[DFT-r2SCAN] ordered BaRu₂As₁.₅P₀.₅ (Amm2): Debye temperature (elastic) = 293.8 K